Computed values

clean (0001) surface of hexagonal La2O3, Ru atom (bonded to 4 O, and to O of the surface) of intact adsorbed RuO4, areal coverage of 0.83 per square nanometer by r2SCAN+rVV10 -> shortest Ru–O bond 1.70 Å, largest bond length d(Ru–O) 1.73 Å, length of the Ru-O bond to the substrate 2.13 Å, height along the surface normal, measured from the adsorbate-free slab's topmost heavy atom 2.2 Å